crystal  method  remark  result
4H SiC(11-20) on Cm AlGa3N4(010) [wurtzite (11-20)]  r2SCAN+rVV10 with HSE06 band edges  -  valence band discontinuity ΔE_v (positive if higher in SiC) 1.13 eV; conduction band discontinuity ΔE_c (positive if higher in SiC) 0.54 eV
Mo(110) on Ti-ended PbTiO3(100) (tetragonal perovskite structure)  r2SCAN+rVV10 with HSE06 band edges  -  n-SBH 0.40 eV
CaHI homobilayer  r2SCAN+rVV10  -  interfacial work of separation 0.237 J m⁻²; shear-mode force constant per unit area 15.8 GPa/nm; interlayer gap between outermost atomic planes 3.218 Å
largely disordered Cu3Zr on amorphous ZrO2 with 7 O/nm² between them  r2SCAN with HSE06 band edges  a learned potential made the glass; doubtful  p-SBH 4.104 eV